Computed values

BaSbO3 in C2/m | DFT-LDA | E_form -2.38 eV/atom
MgSc3Ru6Ni2 in R3m | PET-OMat-S (machine-learned potential) | E_form -0.29 eV/atom
Os4CuV5 in P4/mmm, no. 123 | r2SCAN meta-GGA | E_form -0.21 eV/atom
HfTi3S8 in C2/m | MACE-MPA-0 (machine-learned potential) (remark: doubtful: it relaxed to a cell whose proportions differ from the given one's by over 8%) | E_form -1.23 eV/atom
NaCuS in Cmcm | MACE-MPA-0 (machine-learned potential) | E_form -0.66 eV/atom
Al3Cu5Ni4 in P3m1, no. 156 | r2SCAN+rVV10 (remark: doubtful: it includes the strain energy of another functional's geometry) | E_form -0.27 eV/atom
Pd2Cu13 in P-1 | GAM (remark: doubtful: it includes the strain energy of another functional's geometry) | E_form 0.00 eV/atom
O3-NiNaO2 in R-3m, no. 166 | GGA-PBEsol | E_form -1.18 eV/atom
PbHg3S2Se2 in Cmm2, no. 35 | r2SCAN meta-GGA | E_form -0.25 eV/atom
GaFe2La in P6_3/mmc, no. 194 | DFT-LDA (remark: doubtful) | E_form -0.22 eV/atom
Nb2Cu2O7 in C2/m, no. 12 | HSE06 hybrid DFT | E_form -2.00 eV/atom
Co3Pb in Cmcm | PET-OMat-S (machine-learned potential) | E_form 0.41 eV/atom
Ru2V3 in C2/m, no. 12 | r2SCAN+rVV10 | E_form -0.31 eV/atom
W2SSeTe2 in P3m1, no. 156 | RPA@r2SCAN | E_form -0.42 eV/atom
Hg4S2SeTe in P3m1 | PBEsol+D3 (remark: doubtful: it includes the strain energy of another functional's geometry) | E_form -0.15 eV/atom
PtCo2Fe in P4/mmm, no. 123 | vdW-DF-cx (remark: doubtful: it includes the strain energy of another functional's geometry) | E_form -0.08 eV/atom